DFT results

Compound	Case	Method	Remark	Result
freestanding ZrO2 membrane with (001) faces and 6 cation layers, derived from the polar oIII polymorph (Pca2_1)	polar axis c, with 1 × (O²⁻ added on the positive face and O²⁻ taken off on the negative face) per 27 Å² cell, faces named by its polarization as cut	r2SCAN on r2SCAN+rVV10 geometries	not checked against measurements; the film left that phase as it relaxed, and what it became depends on the search; rough, as the bare film leaves this phase	surface charge-pair formation energy E_f with respect to the clean film (per pair, negative when favoured) 0.095 eV
freestanding Hf0.5Zr0.5O2 membrane with (001) faces and 6 cation layers, derived from the polar oIII polymorph (Pca2_1)	[001] polar axis, Hf and Zr on alternating atomic planes, adsorption of 2 H2O per face plus transfer of 1 H⁺ from the positive to the negative face in each 26 Å² cell	r2SCAN on r2SCAN+rVV10 geometries	not checked against measurements; rough, as the bare film leaves this phase	reaction energy per cell of the bare film taking up H2O (negative when exothermic) -6.029 eV
freestanding HfO2 membrane with (001) faces and 12 cation layers, derived from the polar oIII polymorph (Pca2_1)	polar along c, each face carrying 2 H2O per 26 Å² cell, with 1 H⁺ fewer on the positive face and 1 more on the negative face	PBEsol on r2SCAN+rVV10 geometries	not checked against measurements; rough, as the bare film leaves this phase	reaction energy per cell of the bare film taking up H2O (negative when exothermic) -6.389 eV